1. ordered Hf0.5Zr0.5O2 [Pc], C dopant on an O site, an ordered alloy, in its lowest form at each charge: HSE06 hybrid DFT (remark: not checked against measurements) lowest principal value of the elastic dipole (positive if it expands the crystal) (charge +2, Fermi level at the valence band top) 3.0 eV, middle principal value of the elastic dipole (positive if it expands the crystal) (charge +2, Fermi level at the valence band top) 6.2 eV, highest principal value of the elastic dipole (positive if it expands the crystal) (charge +2, Fermi level at the valence band top) 12.4 eV
2. alpha-aluminum oxide, H interstitial defect adjacent to an Al-site vacancy, in its lowest form at each charge: r2SCAN meta-GGA (remark: the spin is unsure; the supercell may bias an open shell's anisotropy; not checked against measurements) lowest principal value of the elastic dipole (positive if it expands the crystal) (charge 0) 1.2 eV, middle principal value of the elastic dipole (positive if it expands the crystal) (charge 0) 4.3 eV, highest principal value of the elastic dipole (positive if it expands the crystal) (charge 0) 6.5 eV
3. IGZO [P2/m], Au dopant on a Ga site, with its cations ordered, in its lowest form at each charge: r2SCAN meta-GGA (remark: the supercell may bias an open shell's anisotropy; not checked against measurements) lowest principal value of the elastic dipole (positive if it expands the crystal) (charge -1, Fermi level at the valence band top) 6.7 eV, middle principal value of the elastic dipole (positive if it expands the crystal) (charge -1, Fermi level at the valence band top) 12.4 eV, highest principal value of the elastic dipole (positive if it expands the crystal) (charge -1, Fermi level at the valence band top) 16.8 eV
4. tetragonal germania, O-site vacancy adjacent to an O-site vacancy, in its lowest form at each charge: r2SCAN meta-GGA (remark: not checked against measurements) lowest principal value of the elastic dipole (positive if it expands the crystal) (charge +2, Fermi level at the valence band top) -7.8 eV, middle principal value of the elastic dipole (positive if it expands the crystal) (charge +2, Fermi level at the valence band top) 2.4 eV, highest principal value of the elastic dipole (positive if it expands the crystal) (charge +2, Fermi level at the valence band top) 13.6 eV
5. wurtzite gallium nitride, As dopant on a Ga site, in its lowest form at each charge: DD-r2SCAN (remark: not checked against measurements) lowest principal value of the elastic dipole (positive if it expands the crystal) (charge 0) 3.3 eV, middle principal value of the elastic dipole (positive if it expands the crystal) (charge 0) 3.3 eV, highest principal value of the elastic dipole (positive if it expands the crystal) (charge 0) 16.0 eV
6. 4H-silicon carbide, O interstitial defect, in the lowest form on its migration path: DFT (PBEsol) (remark: a rival form or path lies close; not checked against measurements) lowest principal value of the elastic dipole (positive if it expands the crystal) (charge 0) 2.9 eV, middle principal value of the elastic dipole (positive if it expands the crystal) (charge 0) 7.7 eV, highest principal value of the elastic dipole (positive if it expands the crystal) (charge 0) 29.8 eV
7. beta-Si3N4 [P63/m], interstitial Rh, in its lowest form at each charge: DD-r2SCAN (remark: the supercell may bias an open shell's anisotropy; not checked against measurements) lowest principal value of the elastic dipole (positive if it expands the crystal) (charge 0) 1.4 eV, middle principal value of the elastic dipole (positive if it expands the crystal) (charge 0) 6.5 eV, highest principal value of the elastic dipole (positive if it expands the crystal) (charge 0) 7.7 eV
8. magnesium oxide [Fm-3m], Ti dopant on a Mg site, in its lowest form at each charge: r2SCAN meta-GGA (remark: the supercell may bias an open shell's anisotropy; not checked against measurements) lowest principal value of the elastic dipole (positive if it expands the crystal) (charge +1, Fermi level at the valence band top) 1.1 eV, middle principal value of the elastic dipole (positive if it expands the crystal) (charge +1, Fermi level at the valence band top) 3.1 eV, highest principal value of the elastic dipole (positive if it expands the crystal) (charge +1, Fermi level at the valence band top) 3.1 eV
9. C-type scandia, H interstitial defect adjacent to a H interstitial defect, in its lowest form at each charge: HSE06 hybrid DFT (remark: the pair may not be bound; not checked against measurements) lowest principal value of the elastic dipole (positive if it expands the crystal) (charge +2, Fermi level at the valence band top) 4.5 eV, middle principal value of the elastic dipole (positive if it expands the crystal) (charge +2, Fermi level at the valence band top) 6.3 eV, highest principal value of the elastic dipole (positive if it expands the crystal) (charge +2, Fermi level at the valence band top) 8.9 eV
10. monoclinic zirconium dioxide [P21/c], O interstitial adjacent to a H interstitial defect, in its lowest form at each charge: DD-r2SCAN (remark: the pair may not be bound; not checked against measurements) lowest principal value of the elastic dipole (positive if it expands the crystal) (charge -3, Fermi level at the valence band top) 2.5 eV, middle principal value of the elastic dipole (positive if it expands the crystal) (charge -3, Fermi level at the valence band top) 12.2 eV, highest principal value of the elastic dipole (positive if it expands the crystal) (charge -3, Fermi level at the valence band top) 17.1 eV
11. silicon-I, Cr at a substitutional site, in its lowest form at each charge: HSE06 hybrid DFT lowest principal value of the elastic dipole (positive if it expands the crystal) (charge -1, Fermi level at the valence band top) -0.8 eV, middle principal value of the elastic dipole (positive if it expands the crystal) (charge -1, Fermi level at the valence band top) 0.2 eV, highest principal value of the elastic dipole (positive if it expands the crystal) (charge -1, Fermi level at the valence band top) 8.8 eV
12. alpha-quartz silica, Pt interstitial defect, in the lowest form on its migration path: DFT (PBEsol) (remark: a rival form or path lies close; not checked against measurements) lowest principal value of the elastic dipole (positive if it expands the crystal) (charge 0) 0.8 eV, middle principal value of the elastic dipole (positive if it expands the crystal) (charge 0) 1.9 eV, highest principal value of the elastic dipole (positive if it expands the crystal) (charge 0) 9.8 eV
13. beta-gallium(III) oxide, Ga-site vacancy adjacent to a Hf dopant on a Ga site, in the lowest form on its migration path: DFT (PBEsol) (remark: depends on the cell's size; not checked against measurements) lowest principal value of the elastic dipole (positive if it expands the crystal) (charge -2, Fermi level at the valence band top) 1.2 eV, middle principal value of the elastic dipole (positive if it expands the crystal) (charge -2, Fermi level at the valence band top) 8.0 eV, highest principal value of the elastic dipole (positive if it expands the crystal) (charge -2, Fermi level at the valence band top) 16.5 eV
14. monoclinic hafnia, O-site vacancy adjacent to a C dopant on an O site, in its lowest form at each charge: HSE06 hybrid DFT (remark: not checked against measurements) lowest principal value of the elastic dipole (positive if it expands the crystal) (charge -2, Fermi level at the valence band top) 1.9 eV, middle principal value of the elastic dipole (positive if it expands the crystal) (charge -2, Fermi level at the valence band top) 4.5 eV, highest principal value of the elastic dipole (positive if it expands the crystal) (charge -2, Fermi level at the valence band top) 14.1 eV
15. wurtzite aluminum nitride, Fe dopant on an Al site, in its lowest form at each charge: r2SCAN meta-GGA (remark: not checked against measurements) lowest principal value of the elastic dipole (positive if it expands the crystal) (charge 0) 3.3 eV, middle principal value of the elastic dipole (positive if it expands the crystal) (charge 0) 3.5 eV, highest principal value of the elastic dipole (positive if it expands the crystal) (charge 0) 3.5 eV
16. zincite (zinc oxide), Li dopant on a Zn site, in its lowest form at each charge: HSE06 hybrid DFT (remark: not checked against measurements) lowest principal value of the elastic dipole (positive if it expands the crystal) (charge -1, Fermi level at the valence band top) -3.4 eV, middle principal value of the elastic dipole (positive if it expands the crystal) (charge -1, Fermi level at the valence band top) -3.4 eV, highest principal value of the elastic dipole (positive if it expands the crystal) (charge -1, Fermi level at the valence band top) -2.7 eV